Calculated properties

compound & symmetry & case & functional & result \\
\hline
Pd₂AgTe₄ & Fd3̄m & Na_Ag defect, 1/8 substitution & r²SCAN & lattice constant a 11.50 Å; mean distance from the doped site to its 4 nearest neighbours 2.917 Å; change in volume per atom 0.966 % \\
Mg4La2RhAg & Amm2 & Y substituting for La (13-fold site), 1 in 8 & r²SCAN & lattice constant a 8.241 Å; lattice constant b 4.477 Å; lattice constant c 10.40 Å; mean distance from the doped site to its 13 nearest neighbours 3.398 Å; change in volume per atom -1.193 % \\